Crystal & Symmetry & Theory & Result \\
\hline
Ir3 Si4 & No. 62 & r2SCAN meta-GGA & elastic tensor component C44 114 GPa; elastic tensor component C55 118 GPa; elastic tensor component C66 78.8 GPa \\
O6 Rb1 S1 V1 & No. 19 & r2SCAN meta-GGA & elastic tensor component C11 55.8 GPa; elastic tensor component C12 19.3 GPa; elastic tensor component C13 23.2 GPa; elastic tensor component C22 29.9 GPa; elastic tensor component C23 24.3 GPa; elastic tensor component C33 32.5 GPa \\
Ag1 Cu3 & No. 12 & r2SCAN meta-GGA & elastic tensor component C46 2.2 GPa \\
Bi2 Rh3 Se2 & No. 12 & r2SCAN meta-GGA & elastic tensor component C44 28.0 GPa; elastic tensor component C55 18.8 GPa; elastic tensor component C66 37.9 GPa; elastic tensor component C15 2.7 GPa; elastic tensor component C25 -3.4 GPa; elastic tensor component C35 -0.1 GPa \\